{"compound": "MnCa₂Br₆", "space_group": "C2/m", "system": "2D sheet, 2 layers thick", "method": "r2SCAN+rVV10", "IP [eV]": 6.8}
{"compound": "Mg₃S₂Se", "space_group": "Cc", "system": "(010) surface plane, 18.3 Å thick layer", "method": "HISS", "IP [eV]": 7.3}
{"compound": "Sn₃Nb₂S₆Se₄", "space_group": "P1", "system": "vanadium substitutional on tin (next to 4 S and 2 Se), site fraction 1/6", "method": "r2SCAN+rVV10", "remark": "doubtful: it includes the strain energy of another functional's geometry", "energy of substitution [eV]": -1.3}
{"compound": "Mg2SiO4", "space_group": "Cmc21", "system": "Co substituting for Mg (4-fold site), 1 in 12", "method": "DFT-PBEsol", "remark": "doubtful", "calculated largest energy gap near the Fermi level [eV]": 1.183, "observed": "undoped Mg2SiO4 (forsterite, Pnma): band gap = 8.8 eV"}
{"compound": "CoTiP", "space_group": "Pnma", "system": "(010) surface plane, 7.0 Å thick layer", "method": "DFT-PBEsol", "density of electronic states g(E) within roughly 0.2 eV on either side of the Fermi level [states/eV per atom]": 0.909}
{"compound": "Cs2PbCl2At2", "space_group": "I4/mmm", "system": "neutral Cs vacancy, 35-atom cell, from the pure elements", "method": "DFT-r2SCAN", "defect formation energy [eV]": 4.4}
{"compound": "La2Sb", "space_group": "P4/nmm", "system": "(101) surface, 8.2 Å film", "method": "rev-vdW-DF2", "calculated band gap Eg [eV]": 0.0, "observed": "bulk La2Sb (I4/mmm): band gap = 0 eV (a metal, no gap)"}
{"compound": "Ag₅PdBa₆", "space_group": "Cmmm", "method": "N12", "density of electronic states g(E) within roughly 0.4 eV on either side of the Fermi level [states/eV per atom]": 0.795}